Si vacancy near the pseudomorphic Si/Si0.75Ge0.25(001) interface, 7.6 Å into the Si0.75Ge0.25 from interface 1, at a site bonded to 1 Ge + 3 Si; TASK (remark: one site in one model; the same calculation in HSE06 missed its lab check); -1/-2 CTL relative to the Si0.75Ge0.25 VBM: 0.67 eV
P on Si's site with added H near the interface of SiO2 on Si0.75Ge0.25(001) strained to Si, 3.5 Å into the Si0.75Ge0.25 from interface 1; HSE06 (remark: one site in one model; one charge is only metastable; the passivant doesn't stay bonded at the defect; this method missed its lab check); +1/0 CTL relative to the Si0.75Ge0.25 VBM: -0.06 eV
Si vacancy near the interface of a HfO2/SiO2 bilayer on Si0.75Ge0.25(001) strained to match Si, 3.1 Å into the Si0.75Ge0.25 from interface 1, the upper (001) face of Si0.75Ge0.25 against SiO2; TASK (remark: one site in one model; one charge is only metastable; the same calculation in HSE06 missed its lab check); +1/0 CTL relative to the Si0.75Ge0.25 VBM: -0.28 eV